At the DFT-r2SCAN level, the (10-10) surface of Sc3Zn4Si2 (P-62m) (5.6 Å film) shows a DOS within ~0.2 eV of EF of 0.446 states/eV per atom.
According to DFT-HSE06, Sc5ZrAu4(1 1 0) surface (P4/mmm, no. 123) (9.3 Å film) has a DOS within ~0.2 eV of EF of 0.670 states/eV per atom.
According to PBEsol+D3(BJ), Pb2CGe(11-20) surface (R3m, no. 160) (6.1 Å film) has a DOS within ~0.2 eV of EF of 0.341 states/eV per atom.
According to vdW-DF-C09, a sheet of CrSb3S8 (R-3m, no. 166) (2 layers) has a DOS within ~0.2 eV of EF of 0.302 states/eV per atom, a degree of spin polarisation around EF of -11.20 % and a maximum site-projected spin moment of 1.916 μB.
At the DFT (LDA) level, the (10-10) surface of Sc3CoIn3Ge2 (P-62m) (12.1 Å film) shows a DOS within ~0.2 eV of EF of 0.563 states/eV per atom.
At the DFT-PBEsol level, MgNi2H3(1 1 0) surface (Cmce, no. 64) (9.9 Å film) shows a DOS within ~0.2 eV of EF of 0.254 states/eV per atom.
At the rev-vdW-DF2 level, SnTe2(10-11) surface (P-3m1, no. 164) (9.3 Å film) shows a DOS within ~0.2 eV of EF of 0.781 states/eV per atom.
According to DFT-PBEsol, CoPdNi(1 0 0) surface (C2/m, no. 12) (21.3 Å film) has a DOS within ~0.2 eV of EF of 1.006 states/eV per atom, a degree of spin polarisation around EF of -70.63 % and a maximum site-projected spin moment of 1.903 μB.
At the DFT (LDA) level, Ta8Sn(1 1 0) surface (I4/mmm, no. 139) (13.9 Å film) shows a DOS within ~0.2 eV of EF of 1.141 states/eV per atom.
At the DFT-r2SCAN level, a (110) film of Mg3Zn2In (about 9 Å thick (on the ordered crystal's own axes), with Ca for the outermost Mg) shows a DOS within ~0.2 eV of EF of 0.400 states/eV per atom.
At the DFT-PBEsol level, the (10-10) surface of BaLa2Se3 (P-3m1) (3.8 Å film) shows a DOS within ~0.2 eV of EF of 0.839 states/eV per atom.
According to r²SCAN+rVV10, a sheet of CoPt3Se8 (R-3m) (2 layers) has a DOS within ~0.2 eV of EF of 0.410 states/eV per atom.
According to DFT-HSE06, Ba5Mg4Ga(1 0 1) surface (P4/mmm, no. 123) (8.1 Å film) (remark: doubtful) has a DOS within ~0.2 eV of EF of 0.950 states/eV per atom.
At the r²SCAN+SOC level, ZrPdAg(10-10) surface (P63/mmc, no. 194) (12.3 Å film) shows a DOS within ~0.2 eV of EF of 0.732 states/eV per atom.
According to DFT-PBEsol, Pd3Ag2S(0 0 1) surface (P4132, no. 213) (5.4 Å film) has a DOS within ~0.2 eV of EF of 0.639 states/eV per atom.
At the DFT-r2SCAN level, In3B2PAs4(1 0 0) surface (Imm2, no. 44) (7.6 Å film) shows a DOS within ~0.2 eV of EF of 0.100 states/eV per atom.
According to DFT-HSE06, ZrCoSi(1 0 0) surface (Pnma, no. 62) (12.8 Å film) has a DOS within ~0.2 eV of EF of 0.456 states/eV per atom.
According to DFT-HSE06, a (010) film of Mg5Rh6Bi (about 13 Å thick ({110} on the underlying cubic axes), with Li for the outermost Mg) has a DOS within ~0.2 eV of EF of 0.424 states/eV per atom.
According to HSE12s, CaMg2Cu2 (C2/m, no. 12) has a DOS within ~0.2 eV of EF of 0.365 states/eV per atom.
At the DFT-HSE06 level, the (11-20) surface of ZrMo2SiC4 (P3m1) (8.5 Å film) shows a DOS within ~0.2 eV of EF of 0.229 states/eV per atom.
According to HSE12s, Ta3Mo(1 0 1) surface (P4/nmm, no. 129) (9.4 Å film) has a DOS within ~0.2 eV of EF of 0.765 states/eV per atom.
At the DFT-PBEsol level, HfZr3VN5(1 1 0) surface (I4mm, no. 107) (4.5 Å film) (remark: not the ground state) shows a DOS within ~0.2 eV of EF of 0.585 states/eV per atom, a degree of spin polarisation around EF of 16.52 % and a maximum site-projected spin moment of 0.608 μB.
At the vdW-DF-C09 level, Ta2MoCo(1 1 0) surface (P4/mmm, no. 123) (4.5 Å film) shows a DOS within ~0.2 eV of EF of 0.893 states/eV per atom.
According to DFT-r2SCAN, the (100) surface of NpAu2Si2 (I4/mmm) (4.2 Å film) has a DOS within ~0.2 eV of EF of 0.324 states/eV per atom, a degree of spin polarisation around EF of 24.49 % and a maximum site-projected spin moment of 3.920 μB.